First-principles data

PBEsol predicts that the (0001) surface of D019 WCo3 [P63/mmc] (8.1 Å film) has an E_vac − EF of 5.26 eV.
PW91 predicts that orthorhombic NiGe (100) (5.3 Å slab) has an E_vac − EF of 4.50 eV.
LDA predicts that a (010) slab of rammelsbergite (NiAs2) (5.8 Å slab) has an E_vac − EF of 4.87 eV.
r²SCAN+D3(BJ) predicts that a 2D form of tetragonal In2AsBi [P4mm, #99] (number of layers: 3) (remark: doubtful) has an E_vac − EF of 4.26 eV.